{"formula": "orthorhombic Co₅RuMoTa", "sg": "Amm2, #38", "xc": "DFT-HSE06", "cell volume per atom [Å3/atom]": 12}
{"formula": "rhombohedral Ga₄Rh₂IrSr", "sg": "R3̄m, #166", "case": "neutral Sr vacancy (VSr), cell size N_atoms = 32", "xc": "DFT-HSE06", "average DOS within approximately ±0.4 eV of the Fermi level [states/eV per atom]": 0.235}
{"formula": "tetragonal CuAgYLa", "sg": "P4mm, #99", "case": "Cu-site Fe (FeCu), on 1 of 8 sublattice sites", "xc": "vdW-DF2", "average DOS within approximately ±0.4 eV of the Fermi level [states/eV per atom]": 0.946}
{"formula": "hexagonal Fe₂Mn₃Ge₃", "sg": "P6₃/mcm, #193", "case": "Ge-site Al (AlGe), on 1 of 12 sublattice sites", "xc": "DFT-PBEsol", "a [Å]": 6.998, "lattice constant c [Å]": 4.775, "average nearest-neighbor distance at the 11-coordinate dopant site [Å]": 2.553, "volume change per atom [%]": -0.102}
{"formula": "tetragonal Cu₂CoRuTi₄", "sg": "P4mm, #99", "case": "neutral Co-on-Ti antisite defect (CoTi) (next to 1 Co, 5 Cu and 8 Ti), cell size N_atoms = 32", "xc": "DFT-r2SCAN", "average DOS within approximately ±0.4 eV of the Fermi level [states/eV per atom]": 0.814, "spin polarization around the Fermi energy [%]": -5.00, "net spin magnetization integrated over the cell [μ_B]": 6.572, "maximum spin magnetic moment on a single atom [μ_B]": 1.884}
{"formula": "orthorhombic HgBa₂Sb₂(100)", "sg": "Cmc2₁, #36", "case": "film 4.9 angstroms in thickness", "xc": "DFT-PBEsol", "IP [eV]": 2.8}
{"formula": "monoclinic SiO₂", "sg": "P2₁/c, #14", "case": "Si-site Ge (GeSi) (site 3 of 4), on 1 of 16 sublattice sites", "xc": "r2SCAN+D3(BJ)", "remark": "doubtful: it includes the strain energy of another functional's geometry", "substitutional energy [eV]": 3.9}
{"formula": "ThCd2", "sg": "P6/mmm", "case": "(10-11) surface, 13.3 Å film", "xc": "DFT-PBEsol", "surface energy γ [J m-2]": 1.1}
{"formula": "tetragonal PtFeZr₂Sb₂", "sg": "I4̄2d, #122", "xc": "DFT-HSE06", "calculated largest energy gap near the Fermi level [eV]": 1.547, "calculated ε(lowest unoccupied) − ε(highest occupied) [eV]": 1.547}
{"formula": "orthorhombic Ag₂CaBaSeTeF₂", "sg": "Imm2, #44", "xc": "SevenNet-l3i5 (machine-learned potential)", "G_H [GPa]": 15.64, "Young's modulus E in the Hill approximation [GPa]": 41.93, "maximum phonon frequency at Γ (simulation cell) [1/cm]": 315.0, "enthalpy of mixing ΔH_mix from the P4mm end members Ba₂Ag₂SeTeF₂ and Ca₂Ag₂SeTeF₂ [meV atom⁻¹]": 12.88, "VRH Poisson's ratio": 0.341, "longitudinal acoustic velocity (polycrystalline average) [km s⁻¹]": 3.330}
{"formula": "SnAuPd₃", "case": "film with its surfaces parallel to the (001) planes, thickness ≈ 9 Å, indices referred to the ordered cell, Ag substituted for the outermost Sn", "xc": "HISS", "calculated VBM–CBM gap [eV]": 0.0}
{"formula": "rhombohedral NiCaO₃(112̄0)", "sg": "R3̄c, #167", "case": "film 5.3 angstroms in thickness", "xc": "BEEF-vdW", "remark": "doubtful: it includes the strain energy of another functional's geometry", "surface energy γ [J m-2]": 0.7}